Computed values

low-density amorphous InGaZnO4 (5.24 g/cm³), Zn atom (bonded to 4 O; 2.10 Å from the defect) at an O vacancy (charge +2; the missing O was bonded to 1 In, 2 Ga and 1 Zn; nearest metals Ga at 1.9 Å, Ga at 2.0 Å, Zn at 2.1 Å, In at 2.5 Å and Zn at 3.7 Å) / r2SCAN meta-GGA (remark: such values missed their lab check; a learned potential made the glass; includes a lasting rearrangement of the glass; the sign means little, as η is near 1) / electric quadrupole interaction constant C_Q(⁶⁷Zn) 25.9 MHz / η (EFG) 1